Simulation summary

Task: estimate the rev-vdW-DF2 result for LaNi2Sn2 in I4/mmm.
Answer: energy of formation -0.55 eV per atom

Task: estimate the PET-OMAD-S (machine-learned potential) result for PbMgSSe in R3m.
Answer: energy of formation -0.92 eV per atom

Q: What does SCAN give for B1 LiCl?
A: The energy of formation is -2.10 eV per atom.
Experimentally, it has a formation enthalpy of -408.8 kJ/mol (cubic, 298 K).

Q: What does PBEsol give for CoPb$_2$Se$_2$Te in P3m1?
A: The energy of formation is -0.26 eV per atom.

Q: What does SevenNet-l3i5 (machine-learned potential) give for W3TaGe2Si6 in C2/m?
A: The energy of formation is -0.27 eV per atom.

Q: What does PBE give for NbGaCs$_4$Br$_{12}$ in R-3m?
A: The energy of formation is -1.40 eV per atom.

Q: What does PBE give for Ga$_2$Ag in R-3m?
A: The energy of formation is 0.02 eV per atom.

Q: What does r2SCAN give for Co$_2$VSi$_6$ in P-3m1?
A: The energy of formation is -0.29 eV per atom.

Q: What does PET-OMat-S (machine-learned potential) give for FeAg$_2$GeTe$_4$ in I-42m (remark: not the ground state)?
A: The energy of formation is 0.18 eV per atom.
In the lab, FeAg2GeTe4 (phase not stated) shows a formation enthalpy of -166.6 kJ/mol (298 K, EMF).

Q: What does r2SCAN give for ScYSi in I4/mmm?
A: The energy of formation is -0.75 eV per atom.

Task: estimate the revPBE result for MgZnO2 in R-3m (remark: doubtful: it includes the strain energy of another functional's geometry).
Answer: energy of formation -1.85 eV per atom

Task: estimate the PBE+U result for Gd3Pd4As2P2 in Pmmm.
Answer: energy of formation -1.03 eV per atom